Crystal & Symmetry & System & Method & Result \\
\hline
niobium disulfide & - & freestanding sheet, isotropic in-plane strain of +3% & PBEsol & frequency of the lowest Γ-point optical mode (negative values denote imaginary frequencies) 200.0 cm⁻¹ \\
Pb4Al2TaNbO12 & I4/mmm & - & HSE06@PBE & calculated electronic band gap 2.7 eV \\
B6N5P & R32 & - & PBE0@PBE & calculated electronic band gap 3.4 eV \\
In2PBi & R3m & -2.4% uniaxial strain along [11-20] & PET-MAD-S 1.6 (machine-learned potential) & volume per atom 31 Å3/atom \\
monoclinic ordered In$_{0.5}$Ga$_{0.5}$P$_{0.5}$Sb$_{0.5}$ & Pm, no. 6 & - & PBE & ρ$_{calc}$ 4.969 g/cc; mean distance to the closest neighbouring atom 2.553 Å \\
orthorhombic AlTlMg$_{2}$I$_{8}$ & Cmmm, no. 65 & - & PBEsol & m$_{h}$* (harmonic average over directions) 0.471 m_e \\
NiHI & P63/mmc & -0.75% uniaxial strain along [0001] & PBE & E$_{strain}$ 0.425 meV per atom; uniaxial stress (+ tensile, − compressive) -0.935 GPa \\
rhombohedral CuFe$_{5}$Se$_{6}$ & R-3, no. 148 & +1.5% equibiaxial strain in (0001), other strain components zero & PBEsol & density of states within about 0.4 eV of the Fermi energy 1.033 states/eV per atom; spin polarization around the Fermi energy -40.40 %; highest spin magnetic moment among all atomic sites 2.541 μ_B \\